Relaxed structures from a DFT study of Cl on C's site at the C core of the basal 90° Shockley partial in SiC (P63mc)

They can include metastable forms and reference structures, such as a clean host or a free molecule. Learned potentials proposed many of the starting structures, and made any amorphous part.

The defect in the dipole's cell (C447ClSi448, charge -1), relaxed in r2SCAN:
896
Lattice="19.5304 -20.1947 -1.4829 17.7455 20.1947 1.5496 0 0 12.3107" pbc="T T T"
C 6.961 -2.974 -0.058
Si 5.261 -2.277 -0.055
C 19.086 -17.974 0
Si 20.889 -17.351 0.009
C 20.983 -15.459 0.023
C 15.686 -15.421 0
Si 17.461 -14.799 0.012
Si 22.783 -14.843 0.033
C 17.499 -12.907 0.025
C 22.818 -12.937 0.044
Si 15.737 -12.269 0.019
Si 21.046 -12.295 0.037
C 10.432 -10.402 0.019
C 15.736 -10.39 0.028
C 21.055 -10.399 0.045
Si 13.963 -9.764 0.025
Si 19.275 -9.763 0.039
C 8.649 -7.942 0.01
C 13.94 -7.887 0.033
C 19.254 -7.867 0.048
Si 10.417 -7.325 0.027
Si 15.698 -7.251 0.04
C 10.406 -5.476 0.038
C 31.797 -5.32 0.036
Si 6.919 -4.84 -0.02
Si 12.134 -4.781 0.042
Si 28.172 -4.582 0.038
C 33.708 -2.815 0.015
C 28.162 -2.606 0.004
Si 31.945 -2.151 -0.008
Si 26.399 -12.333 0.054
C 26.402 -10.41 0.057
Si 24.623 -9.761 0.055
C 24.616 -7.842 0.063
C 29.967 -7.829 0.053
Si 21.026 -7.238 0.057
Si 26.397 -7.187 0.066
C 15.651 -5.371 0.051
C 20.975 -5.346 0.071
C 26.381 -5.264 0.078
Si 17.4 -4.727 0.061
Si 22.742 -4.7 0.084
C 12.083 -2.897 0.057
C 17.302 -2.836 0.074
C 22.632 -2.805 0.111
Si 10.317 -2.302 0.053
Si 15.51 -2.213 0.064
Si 20.808 -2.191 0.095
Si 26.226 -2.08 0.128
C 10.169 -0.41 0.101
C 15.34 -0.327 0.067
C 20.603 -0.306 0.111
Si 13.538 0.294 0.062
Si 18.802 0.322 0.086
Si 24.057 0.367 0.183
C 25.848 -0.223 0.296
Si 4.548 0.335 1.222
C 29.607 -0.196 1.31
C 7.732 -0.554 1.447
Si 31.392 0.388 1.438
Si 18.233 -17.333 1.538
Si 14.832 -14.769 1.54
Si 7.77 -7.336 1.542
C 7.774 -5.482 1.528
C 4.36 -2.945 1.495
C 30.981 -2.762 1.542
Si 7.77 -2.36 1.5
Si 2.65 -2.238 1.502
Si 34.636 -2.189 1.55
Si 29.196 -2.053 1.506
C 2.813 -0.334 1.497
C 34.84 -0.294 1.516
Si 36.635 0.329 1.541
C 4.959 2.14 1.496
C 31.578 2.278 1.51
Si 6.908 2.638 1.499
Si 33.351 2.886 1.53
Si 28.168 3.027 1.528
C 6.86 4.604 1.523
C 28.183 4.875 1.543
Si 8.66 5.277 1.548
Si 29.951 5.46 1.544
C 8.647 7.213 1.547
C 12.212 9.784 1.547
Si 10.431 10.433 1.542
C 15.789 12.307 1.537
C 21.091 12.274 1.549
Si 17.571 12.923 1.539
Si 22.867 12.876 1.547
Si 12.233 12.971 1.532
C 22.891 14.745 1.532
C 17.617 14.815 1.528
Si 19.403 15.436 1.527
Si 14.079 15.481 1.518
C 19.505 17.332 1.517
Si 17.766 17.985 1.507
C 18.325 -15.442 1.55
Si 20.11 -14.817 1.561
C 25.499 -12.977 1.585
C 14.857 -12.887 1.555
C 20.152 -12.919 1.572
Si 13.093 -12.259 1.552
Si 18.385 -12.283 1.566
Si 23.724 -12.316 1.582
C 13.088 -10.393 1.561
C 18.39 -10.395 1.575
C 23.73 -10.406 1.59
Si 11.313 -9.784 1.56
Si 16.615 -9.76 1.57
Si 21.947 -9.766 1.586
Si 27.293 -9.759 1.597
C 11.299 -7.922 1.565
C 16.591 -7.872 1.578
C 21.931 -7.86 1.596
C 27.293 -7.828 1.602
Si 13.052 -7.272 1.571
Si 18.355 -7.243 1.587
Si 23.708 -7.219 1.604
Si 29.074 -7.178 1.591
C 13.018 -5.399 1.58
C 18.303 -5.357 1.6
C 23.668 -5.319 1.619
C 29.084 -5.242 1.58
Si 9.53 -4.841 1.561
Si 14.758 -4.741 1.59
Si 20.061 -4.718 1.612
Si 25.445 -4.652 1.627
Si 30.911 -4.664 1.571
C 9.508 -2.986 1.571
C 14.676 -2.853 1.601
C 19.953 -2.825 1.63
Si 12.896 -2.236 1.595
Si 18.147 -2.202 1.617
C 12.735 -0.35 1.603
C 17.966 -0.316 1.623
Si 10.932 0.254 1.607
Si 16.163 0.313 1.612
C 10.617 2.155 1.57
C 15.975 2.208 1.598
C 21.266 2.228 1.625
C 26.434 2.392 1.634
Si 12.382 2.807 1.581
Si 17.729 2.84 1.605
Si 22.999 2.877 1.633
C 12.288 4.706 1.57
C 17.639 4.73 1.59
C 22.935 4.762 1.604
Si 14.059 5.348 1.576
Si 19.398 5.365 1.594
Si 24.674 5.436 1.593
C 14.015 7.253 1.565
C 19.352 7.257 1.578
C 24.652 7.305 1.577
C 29.958 7.329 1.56
Si 12.223 7.874 1.557
Si 17.57 7.878 1.571
Si 22.877 7.895 1.579
Si 28.185 7.935 1.561
C 17.551 9.768 1.558
C 22.859 9.766 1.567
Si 15.776 10.406 1.551
Si 21.089 10.39 1.561
Si 26.401 10.392 1.567
C 25.355 -2.751 1.663
Si 23.495 -2.161 1.656
C 23.233 -0.282 1.707
Si 21.436 0.336 1.659
Si 26.625 0.547 1.878
Si 28.824 0.553 2.812
Cl 5.526 -0.411 3.043
C 32.212 -0.263 2.992
Si 8.297 0.183 3.034
Si 1.989 0.32 3.028
Si 34.005 0.35 3.046
C 2.225 2.201 3.033
C 29.007 2.399 3.046
Si 4.054 2.799 3.029
C 4.137 4.695 3.049
C 16.858 17.355 3.049
C 19.088 -17.974 3.078
Si 20.889 -17.35 3.091
C 20.984 -15.459 3.099
C 15.687 -15.421 3.077
Si 17.461 -14.799 3.089
Si 22.784 -14.843 3.105
C 17.499 -12.907 3.102
C 22.82 -12.937 3.117
Si 15.737 -12.269 3.097
Si 21.047 -12.295 3.113
Si 26.397 -12.335 3.128
C 10.431 -10.401 3.096
C 15.736 -10.39 3.106
C 21.056 -10.4 3.122
C 26.401 -10.411 3.133
Si 13.963 -9.764 3.101
Si 19.276 -9.763 3.117
Si 24.623 -9.762 3.131
C 8.646 -7.936 3.088
C 13.941 -7.887 3.108
C 19.254 -7.867 3.126
C 24.616 -7.842 3.141
C 29.967 -7.83 3.131
Si 10.413 -7.314 3.098
Si 15.698 -7.25 3.117
Si 21.025 -7.237 3.135
Si 26.397 -7.188 3.144
C 10.397 -5.46 3.099
C 15.651 -5.37 3.128
C 20.974 -5.346 3.15
C 31.797 -5.32 3.114
Si 6.939 -4.893 3.075
Si 12.129 -4.775 3.115
Si 17.399 -4.726 3.139
Si 28.172 -4.582 3.116
C 6.969 -3.041 3.061
C 12.069 -2.891 3.122
C 33.709 -2.815 3.092
Si 5.233 -2.66 3.057
C 28.162 -2.606 3.082
Si 10.296 -2.293 3.111
Si 15.505 -2.212 3.144
Si 31.945 -2.151 3.069
C 10.129 -0.409 3.11
C 7.858 2.083 3.058
C 13.298 2.189 3.133
C 34.193 2.24 3.07
Si 9.658 2.751 3.101
Si 15.058 2.826 3.136
Si 30.763 2.95 3.054
C 9.581 4.663 3.094
C 14.968 4.721 3.121
C 20.293 4.737 3.138
C 25.555 4.836 3.133
C 30.813 4.823 3.08
Si 5.958 5.284 3.052
Si 11.364 5.319 3.105
Si 16.734 5.356 3.126
Si 22.044 5.382 3.138
Si 27.307 5.475 3.092
C 11.332 7.236 3.095
C 16.687 7.255 3.112
C 22.006 7.268 3.12
C 27.301 7.336 3.099
Si 9.542 7.857 3.087
Si 14.899 7.876 3.105
Si 20.228 7.88 3.116
Si 25.527 7.921 3.112
C 9.541 9.783 3.082
C 14.886 9.775 3.092
C 20.208 9.763 3.102
C 25.515 9.781 3.107
Si 13.106 10.416 3.086
Si 18.435 10.395 3.096
Si 23.741 10.389 3.104
C 13.119 12.328 3.074
C 18.442 12.288 3.082
C 23.738 12.262 3.093
Si 14.909 12.94 3.074
Si 20.217 12.896 3.084
C 14.955 14.836 3.061
C 20.251 14.78 3.072
Si 22.026 15.357 3.055
Si 16.753 15.457 3.063
C 26.381 -5.265 3.156
Si 22.742 -4.7 3.162
C 17.299 -2.836 3.152
C 22.631 -2.805 3.189
Si 20.806 -2.191 3.175
Si 26.226 -2.079 3.206
C 15.33 -0.327 3.151
C 20.6 -0.306 3.192
Si 13.521 0.291 3.153
Si 18.797 0.322 3.169
C 18.629 2.215 3.151
C 23.878 2.259 3.179
Si 20.375 2.85 3.159
Si 25.576 2.975 3.17
Si 24.057 0.368 3.261
C 25.848 -0.223 3.373
C 29.607 -0.195 4.387
C 7.747 -0.569 4.544
Si 31.392 0.388 4.515
Si 18.234 -17.332 4.616
C 23.661 -15.479 4.648
C 18.327 -15.442 4.628
Si 14.832 -14.769 4.618
Si 20.112 -14.816 4.639
C 14.857 -12.887 4.633
C 20.154 -12.918 4.65
Si 13.092 -12.258 4.629
Si 18.385 -12.283 4.644
C 13.086 -10.391 4.638
Si 11.311 -9.781 4.635
Si 16.615 -9.759 4.648
C 11.296 -7.917 4.637
Si 7.77 -7.34 4.63
Si 13.051 -7.274 4.644
C 7.775 -5.49 4.626
Si 9.531 -4.847 4.637
Si 30.91 -4.664 4.649
C 9.52 -3.003 4.64
C 4.358 -2.929 4.626
C 30.981 -2.762 4.619
Si 7.798 -2.354 4.619
Si 2.643 -2.24 4.594
Si 34.636 -2.189 4.628
Si 29.196 -2.053 4.583
C 2.805 -0.334 4.58
C 34.839 -0.294 4.593
Si 36.633 0.33 4.621
C 4.928 2.164 4.578
C 31.579 2.278 4.587
Si 6.85 2.706 4.573
Si 33.351 2.886 4.608
Si 28.168 3.027 4.605
C 6.839 4.637 4.592
C 12.271 4.687 4.65
C 28.183 4.875 4.621
Si 8.65 5.273 4.627
Si 29.951 5.461 4.622
C 8.646 7.21 4.625
C 14.008 7.245 4.643
C 29.957 7.33 4.638
Si 12.217 7.865 4.638
Si 28.184 7.936 4.639
C 12.21 9.779 4.627
C 17.551 9.767 4.637
C 22.859 9.767 4.645
Si 10.43 10.431 4.621
Si 15.775 10.404 4.63
Si 21.088 10.389 4.64
Si 26.401 10.396 4.644
C 15.789 12.306 4.616
C 21.089 12.273 4.628
Si 17.57 12.921 4.618
Si 22.863 12.871 4.632
Si 12.233 12.97 4.611
C 17.618 14.815 4.607
C 22.883 14.75 4.623
Si 19.404 15.432 4.61
Si 14.079 15.481 4.596
C 19.505 17.335 4.599
Si 17.763 17.987 4.587
C 17.942 19.884 4.569
C 25.496 -12.965 4.663
Si 23.721 -12.312 4.66
C 18.39 -10.395 4.653
C 23.729 -10.404 4.667
Si 21.946 -9.764 4.664
Si 27.292 -9.762 4.675
C 16.59 -7.872 4.656
C 21.931 -7.86 4.673
C 27.293 -7.83 4.679
Si 18.354 -7.243 4.665
Si 23.708 -7.22 4.681
Si 29.074 -7.179 4.669
C 13.016 -5.404 4.651
C 18.301 -5.357 4.678
C 23.668 -5.319 4.697
C 29.083 -5.242 4.657
Si 14.753 -4.74 4.665
Si 20.06 -4.718 4.69
Si 25.445 -4.653 4.704
C 14.666 -2.853 4.675
C 19.949 -2.825 4.709
C 25.355 -2.751 4.74
Si 12.877 -2.241 4.672
Si 18.141 -2.202 4.697
Si 23.495 -2.161 4.734
C 12.679 -0.36 4.677
C 17.954 -0.316 4.707
Si 10.824 0.219 4.7
Si 16.141 0.31 4.7
Si 21.438 0.336 4.736
C 10.568 2.124 4.662
C 15.968 2.205 4.682
C 21.267 2.228 4.703
C 26.434 2.392 4.711
Si 12.347 2.782 4.67
Si 17.724 2.837 4.686
Si 23 2.877 4.711
C 17.636 4.727 4.67
C 22.935 4.762 4.681
Si 14.047 5.337 4.656
Si 19.396 5.364 4.673
Si 24.674 5.436 4.671
C 19.351 7.256 4.657
C 24.652 7.306 4.655
Si 17.568 7.876 4.65
Si 22.877 7.896 4.656
C 23.234 -0.282 4.784
Si 4.508 0.369 4.819
Si 26.626 0.547 4.956
Si 28.824 0.553 5.89
C 6.955 -2.999 6.148
Si 31.944 -2.151 6.146
C 32.211 -0.263 6.069
Si 7.329 0.195 6.079
Si 1.976 0.312 6.14
Si 34.003 0.35 6.124
C 7.669 2.092 6.134
C 2.222 2.203 6.115
C 34.193 2.24 6.147
C 29.008 2.4 6.124
Si 4.049 2.832 6.142
Si 30.764 2.95 6.132
Si 5.949 5.306 6.135
C 14.955 14.836 6.138
Si 16.752 15.457 6.143
C 16.857 17.355 6.128
C 19.087 -17.973 6.157
Si 20.891 -17.349 6.177
C 20.984 -15.456 6.179
C 15.687 -15.421 6.155
Si 17.462 -14.799 6.167
Si 22.784 -14.838 6.194
C 17.5 -12.906 6.18
C 22.82 -12.932 6.198
Si 15.737 -12.269 6.174
Si 21.047 -12.294 6.192
Si 26.396 -12.335 6.211
C 10.432 -10.402 6.173
C 15.736 -10.39 6.183
C 21.055 -10.398 6.2
C 26.401 -10.412 6.212
Si 13.962 -9.764 6.179
Si 19.275 -9.763 6.195
Si 24.622 -9.762 6.21
C 8.648 -7.941 6.17
C 13.939 -7.887 6.184
C 19.253 -7.867 6.203
C 24.616 -7.842 6.218
C 29.967 -7.831 6.208
Si 10.413 -7.317 6.176
Si 15.696 -7.25 6.194
Si 21.025 -7.237 6.213
Si 26.397 -7.188 6.221
C 10.399 -5.464 6.179
C 15.647 -5.369 6.205
C 20.974 -5.345 6.227
C 26.381 -5.265 6.233
C 31.797 -5.321 6.191
Si 6.916 -4.848 6.159
Si 12.137 -4.791 6.194
Si 17.395 -4.725 6.217
Si 22.742 -4.7 6.24
Si 28.172 -4.582 6.193
C 12.086 -2.926 6.204
C 17.29 -2.835 6.231
C 33.707 -2.815 6.169
C 28.163 -2.606 6.159
Si 5.279 -2.27 6.157
Si 10.315 -2.34 6.194
Si 15.489 -2.213 6.223
C 10.188 -0.529 6.226
C 5.415 -0.374 6.161
C 15.287 -0.329 6.238
Si 18.8 0.321 6.243
C 13.272 2.173 6.215
C 18.631 2.215 6.226
Si 9.556 2.655 6.182
Si 15.041 2.814 6.215
Si 20.376 2.851 6.235
Si 25.577 2.974 6.247
C 9.539 4.612 6.174
C 14.957 4.711 6.199
C 20.294 4.737 6.215
C 25.555 4.836 6.211
C 30.813 4.823 6.157
Si 11.334 5.286 6.183
Si 16.727 5.351 6.204
Si 22.045 5.382 6.216
Si 27.307 5.475 6.169
C 11.32 7.216 6.173
C 16.683 7.251 6.19
C 22.006 7.268 6.198
C 27.302 7.336 6.177
Si 9.538 7.854 6.166
Si 14.894 7.87 6.183
Si 20.228 7.88 6.194
Si 25.527 7.921 6.19
C 9.539 9.781 6.159
C 14.884 9.771 6.17
C 20.208 9.763 6.18
C 25.516 9.781 6.185
Si 13.105 10.414 6.164
Si 18.436 10.395 6.174
Si 23.741 10.388 6.183
C 13.118 12.326 6.152
C 18.443 12.289 6.16
C 23.738 12.26 6.174
Si 14.908 12.94 6.152
Si 20.218 12.898 6.166
C 20.252 14.784 6.156
Si 22.028 15.361 6.184
C 22.632 -2.805 6.266
Si 20.807 -2.191 6.251
Si 26.226 -2.079 6.283
C 20.602 -0.306 6.267
Si 13.44 0.273 6.251
Si 24.058 0.368 6.338
C 23.878 2.259 6.257
C 25.849 -0.223 6.451
C 29.607 -0.195 7.464
C 7.897 -0.529 7.586
Si 31.392 0.388 7.593
Si 18.233 -17.332 7.695
C 23.661 -15.484 7.734
C 18.326 -15.441 7.706
Si 14.833 -14.769 7.695
Si 20.111 -14.816 7.719
C 14.858 -12.887 7.71
C 20.153 -12.917 7.728
Si 13.093 -12.258 7.707
Si 18.385 -12.283 7.722
Si 23.721 -12.311 7.742
C 13.088 -10.392 7.716
C 18.39 -10.395 7.73
C 23.729 -10.402 7.746
Si 11.312 -9.784 7.713
Si 16.614 -9.759 7.725
Si 21.946 -9.764 7.742
C 11.297 -7.922 7.715
C 16.589 -7.872 7.733
Si 7.768 -7.335 7.705
Si 13.051 -7.278 7.725
Si 18.354 -7.243 7.742
Si 29.074 -7.179 7.746
C 7.772 -5.484 7.697
C 13.017 -5.411 7.735
C 29.083 -5.242 7.735
Si 9.53 -4.857 7.722
Si 14.751 -4.741 7.745
Si 30.91 -4.664 7.726
C 9.537 -3.016 7.741
C 4.379 -2.895 7.68
C 30.981 -2.762 7.697
Si 7.829 -2.333 7.668
Si 2.66 -2.227 7.675
Si 34.634 -2.189 7.705
Si 29.196 -2.053 7.661
C 2.825 -0.33 7.666
C 34.834 -0.294 7.67
Si 4.646 0.279 7.705
Si 36.627 0.331 7.703
C 10.506 2.082 7.745
C 4.914 2.173 7.672
C 31.579 2.278 7.665
Si 6.78 2.753 7.668
Si 12.313 2.75 7.743
Si 33.352 2.886 7.686
Si 28.168 3.027 7.683
C 6.824 4.666 7.682
C 12.251 4.665 7.727
C 17.637 4.727 7.745
C 28.183 4.875 7.698
Si 8.639 5.269 7.705
Si 14.034 5.325 7.732
Si 19.396 5.364 7.749
Si 24.674 5.436 7.748
Si 29.951 5.461 7.699
C 8.644 7.209 7.703
C 14.002 7.237 7.721
C 19.351 7.256 7.734
C 24.652 7.305 7.732
C 29.958 7.33 7.715
Si 12.211 7.858 7.712
Si 17.568 7.876 7.727
Si 22.877 7.896 7.734
Si 28.185 7.936 7.716
C 12.209 9.775 7.702
C 17.551 9.767 7.714
C 22.859 9.766 7.723
Si 10.43 10.43 7.697
Si 15.776 10.404 7.706
Si 21.089 10.39 7.718
Si 26.401 10.393 7.724
C 15.789 12.306 7.693
C 21.091 12.273 7.706
Si 17.571 12.923 7.697
Si 22.866 12.874 7.714
Si 12.233 12.97 7.688
C 22.889 14.742 7.71
C 17.617 14.815 7.685
Si 19.402 15.436 7.695
Si 14.078 15.481 7.674
C 19.503 17.335 7.682
Si 17.762 17.985 7.669
C 17.934 19.883 7.65
C 25.496 -12.965 7.751
Si 27.292 -9.761 7.753
C 21.93 -7.859 7.751
C 27.293 -7.829 7.757
Si 23.708 -7.219 7.759
C 18.301 -5.357 7.754
C 23.668 -5.319 7.774
Si 20.059 -4.718 7.767
Si 25.445 -4.653 7.782
C 14.658 -2.853 7.759
C 19.949 -2.825 7.785
C 25.356 -2.751 7.818
Si 12.863 -2.242 7.755
Si 18.141 -2.202 7.77
Si 23.495 -2.161 7.811
C 12.593 -0.37 7.811
C 17.959 -0.316 7.776
Si 10.595 0.167 7.84
Si 16.148 0.309 7.763
Si 21.439 0.336 7.812
C 15.972 2.204 7.751
C 21.268 2.228 7.78
C 26.435 2.393 7.789
Si 17.726 2.837 7.759
Si 23.001 2.877 7.788
C 22.935 4.762 7.758
C 23.235 -0.282 7.862
Si 26.626 0.547 8.034
Si 28.824 0.553 8.968
C 32.21 -0.263 9.147
Si 7.337 0.21 9.109
C 19.086 -17.973 9.236
Si 20.891 -17.35 9.248
C 15.687 -15.421 9.233
Si 17.461 -14.799 9.245
C 8.647 -7.943 9.244
Si 6.92 -4.845 9.229
C 6.971 -2.99 9.208
C 33.707 -2.815 9.248
C 28.163 -2.606 9.237
Si 5.288 -2.267 9.216
Si 31.944 -2.151 9.224
C 5.484 -0.374 9.213
Si 1.99 0.313 9.194
Si 34.003 0.35 9.202
C 7.67 2.102 9.199
C 2.223 2.206 9.197
C 34.192 2.24 9.225
C 29.008 2.399 9.201
Si 4.058 2.812 9.218
Si 30.764 2.95 9.209
C 30.813 4.823 9.235
Si 5.946 5.304 9.232
Si 27.307 5.475 9.247
Si 9.538 7.856 9.242
C 9.539 9.782 9.237
C 14.884 9.772 9.245
Si 13.105 10.414 9.238
C 13.118 12.326 9.228
C 18.447 12.292 9.238
Si 14.908 12.94 9.229
Si 20.223 12.908 9.242
C 14.953 14.836 9.216
C 20.263 14.794 9.232
Si 22.044 15.409 9.242
Si 16.751 15.457 9.221
C 16.853 17.354 9.206
C 20.983 -15.456 9.259
Si 22.783 -14.838 9.269
C 17.5 -12.906 9.258
C 22.819 -12.933 9.278
Si 15.737 -12.269 9.252
Si 21.046 -12.294 9.271
Si 26.397 -12.333 9.291
C 10.432 -10.402 9.251
C 15.736 -10.391 9.261
C 21.055 -10.398 9.278
C 26.401 -10.41 9.292
Si 13.963 -9.765 9.258
Si 19.275 -9.763 9.272
Si 24.623 -9.761 9.288
C 13.94 -7.888 9.265
C 19.253 -7.867 9.281
C 24.616 -7.842 9.296
C 29.967 -7.83 9.286
Si 10.415 -7.325 9.254
Si 15.696 -7.251 9.272
Si 21.025 -7.237 9.29
Si 26.397 -7.188 9.299
C 10.401 -5.477 9.261
C 15.649 -5.371 9.283
C 20.974 -5.346 9.304
C 26.381 -5.264 9.311
C 31.797 -5.32 9.268
Si 12.135 -4.796 9.275
Si 17.398 -4.726 9.294
Si 22.742 -4.7 9.317
Si 28.172 -4.582 9.271
C 12.085 -2.921 9.295
C 17.296 -2.836 9.307
C 22.632 -2.805 9.344
Si 10.313 -2.381 9.315
Si 15.5 -2.213 9.295
Si 20.807 -2.191 9.327
C 15.32 -0.328 9.299
C 20.603 -0.306 9.343
Si 13.498 0.281 9.289
Si 18.801 0.321 9.317
C 13.291 2.178 9.275
C 18.632 2.215 9.301
C 23.878 2.259 9.334
Si 9.56 2.676 9.26
Si 15.052 2.821 9.282
Si 20.377 2.851 9.312
Si 25.577 2.974 9.325
C 9.54 4.621 9.254
C 14.962 4.715 9.273
C 20.294 4.737 9.292
C 25.555 4.836 9.288
Si 11.336 5.291 9.26
Si 16.73 5.354 9.278
Si 22.045 5.382 9.293
C 11.321 7.219 9.252
C 16.685 7.253 9.266
C 22.006 7.267 9.275
C 27.302 7.335 9.254
Si 14.895 7.872 9.256
Si 20.229 7.881 9.271
Si 25.527 7.92 9.267
C 20.208 9.763 9.258
C 25.516 9.778 9.263
Si 18.438 10.398 9.25
Si 23.742 10.386 9.261
C 23.74 12.256 9.251
Si 26.226 -2.079 9.361
Si 24.058 0.368 9.416
C 25.849 -0.223 9.529
C 9.926 -0.56 9.552
C 8.358 -0.553 10.402
C 29.606 -0.195 10.543
C 4.371 -2.917 10.733
Si 7.868 -2.368 10.709
Si 2.663 -2.225 10.734
Si 29.196 -2.053 10.739
C 2.824 -0.33 10.711
C 34.836 -0.294 10.749
Si 4.682 0.26 10.739
Si 31.392 0.388 10.671
C 31.578 2.278 10.743
Si 17.764 17.988 10.743
C 17.933 19.885 10.723
Si 18.232 -17.333 10.771
C 23.665 -15.484 10.81
C 18.325 -15.442 10.784
Si 14.832 -14.769 10.773
Si 20.11 -14.816 10.795
C 25.499 -12.972 10.828
C 14.858 -12.887 10.788
C 20.152 -12.918 10.806
Si 13.093 -12.259 10.785
Si 18.385 -12.283 10.8
Si 23.723 -12.315 10.82
C 13.088 -10.393 10.794
C 18.39 -10.395 10.808
C 23.73 -10.405 10.824
Si 11.313 -9.784 10.792
Si 16.614 -9.76 10.803
Si 21.947 -9.765 10.82
Si 27.293 -9.759 10.831
C 11.298 -7.921 10.796
C 16.59 -7.872 10.811
C 21.931 -7.86 10.828
C 27.293 -7.828 10.835
Si 7.766 -7.34 10.779
Si 13.052 -7.276 10.805
Si 18.354 -7.243 10.82
Si 23.708 -7.219 10.837
Si 29.074 -7.178 10.824
C 7.772 -5.491 10.77
C 13.019 -5.406 10.816
C 18.302 -5.357 10.832
C 29.083 -5.242 10.812
Si 9.536 -4.886 10.81
Si 14.757 -4.743 10.823
Si 20.061 -4.718 10.845
Si 30.91 -4.664 10.804
C 9.548 -3.064 10.84
C 14.675 -2.855 10.836
C 30.981 -2.762 10.775
Si 12.894 -2.247 10.829
Si 18.146 -2.202 10.848
Si 34.635 -2.189 10.783
C 12.722 -0.36 10.838
Si 16.16 0.312 10.836
Si 36.63 0.33 10.773
C 10.593 2.123 10.792
C 4.945 2.161 10.754
C 15.976 2.207 10.825
Si 6.833 2.704 10.765
Si 12.364 2.794 10.804
Si 17.729 2.839 10.835
Si 33.351 2.886 10.764
Si 28.168 3.027 10.761
C 6.843 4.641 10.774
C 12.276 4.694 10.801
C 17.639 4.729 10.821
C 22.935 4.762 10.836
C 28.183 4.875 10.776
Si 8.648 5.278 10.786
Si 14.051 5.342 10.806
Si 19.398 5.365 10.826
Si 24.674 5.435 10.826
Si 29.951 5.46 10.777
C 8.646 7.214 10.781
C 14.01 7.248 10.798
C 19.352 7.257 10.811
C 24.652 7.305 10.81
C 29.958 7.329 10.793
Si 12.218 7.867 10.787
Si 17.57 7.878 10.803
Si 22.877 7.895 10.811
Si 28.185 7.935 10.794
C 12.211 9.78 10.778
C 17.552 9.769 10.79
C 22.859 9.765 10.8
Si 10.43 10.432 10.775
Si 15.776 10.405 10.782
Si 21.09 10.392 10.795
Si 26.4 10.392 10.8
C 15.789 12.306 10.77
C 21.092 12.275 10.782
Si 17.571 12.924 10.773
Si 22.867 12.88 10.785
Si 12.233 12.97 10.765
C 22.892 14.747 10.774
C 17.617 14.815 10.762
Si 19.404 15.439 10.767
Si 14.078 15.481 10.751
C 19.498 17.333 10.754
C 23.668 -5.319 10.852
Si 25.445 -4.652 10.86
C 19.952 -2.825 10.862
C 25.356 -2.751 10.896
Si 23.495 -2.161 10.889
C 17.965 -0.316 10.853
C 23.234 -0.282 10.939
Si 10.918 0.222 10.88
Si 21.438 0.336 10.89
C 21.267 2.228 10.857
C 26.434 2.392 10.867
Si 23 2.877 10.866
Si 26.625 0.547 11.112
Si 28.823 0.553 12.046
C 5.381 -0.468 12.227
C 32.211 -0.263 12.225
Si 8.335 0.166 12.195
Si 1.986 0.306 12.24
Si 34.004 0.35 12.28
C 7.871 2.067 12.258
C 2.229 2.201 12.271
C 34.192 2.24 12.303
C 29.007 2.399 12.279
Si 9.665 2.748 12.324
Si 4.066 2.821 12.266
Si 30.764 2.95 12.287
C 9.583 4.662 12.326
C 30.813 4.823 12.312
Si 5.958 5.291 12.307
Si 11.365 5.321 12.337
Si 27.307 5.475 12.325
C 11.332 7.237 12.329
C 16.688 7.256 12.343
C 27.302 7.335 12.332
Si 9.542 7.859 12.32
Si 14.9 7.878 12.335
Si 20.229 7.881 12.348
Si 25.527 7.92 12.345
C 9.541 9.784 12.315
C 14.886 9.776 12.323
C 20.208 9.763 12.335
C 25.515 9.778 12.34
Si 13.106 10.417 12.316
Si 18.437 10.398 12.328
Si 23.741 10.386 12.337
C 13.118 12.328 12.306
C 18.445 12.291 12.315
C 23.738 12.255 12.325
Si 14.908 12.94 12.306
Si 20.221 12.906 12.317
C 14.954 14.836 12.293
C 20.26 14.789 12.306
Si 22.04 15.402 12.3
Si 16.752 15.457 12.296
C 16.855 17.354 12.282
C 13.305 2.19 12.353
C 18.631 2.215 12.38
C 23.877 2.259 12.412
Si 15.064 2.829 12.361
Si 20.376 2.851 12.39
Si 25.576 2.974 12.403
C 14.97 4.723 12.35
C 20.294 4.738 12.37
C 25.555 4.836 12.366
Si 16.736 5.358 12.356
Si 22.045 5.382 12.371
C 22.006 7.268 12.353
C 17.937 19.882 13.799
